Sn3Ge12Pb [P3m1] (+0.5% uniaxial strain along [11-20]) was studied in PET-OMat-S (machine-learned potential), where its E_strain equals 0.109 meV per atom and its longitudinal stress in uniaxial tension (+) or compression (−) equals 0.308 GPa.
Within r2SCAN meta-GGA, orthorhombic In₄B₃P₇ [Imm2] (at 3 GPa) is found to have an average volume per atom of 18.1 Å3/atom.